First-principles data

formula  space group  method  result
CaCu2F9  P321  r²SCAN  absolute value of eQV_zz/h at the copper nucleus 30.2 MHz; Cu NQR frequency ν_NQR (highest line) 16.1 MHz
(H3O)2SnCl6·8H2O  P2_1/c, monoclinic  HSE06  computed electronic band gap 4.7 eV
Li3AgBr4  Pmn2_1, orthorhombic  HSE06  computed smallest direct gap 4.69 eV; computed Eg (with SOC) 4.63 eV
LaCo2Zn  R-3m, rhombohedral  r²SCAN with spin–orbit coupling  Co orbital moment for magnetization along the c axis 0.065 μB; m_orb(Co) for M ∥ a 0.079 μB